Calculated properties

Within PBEsol on HSE06 geometries, Co at the Ga position (Co_{Ga}) in wurtzite gallium(III) nitride (P6₃mc) (charge +1, spin 5/2, about C3v symmetry, nucleus: Ga with 4 N at 1.93 to 1.99 Å, 3.19 Å from the atom with the most spin, mean of 3 alike) is found to have a quadrupole coupling eQVzz/h of ⁶⁹Ga of 14.0 MHz and a net spin on the atom (in its Voronoi cell) of 0.016 electrons.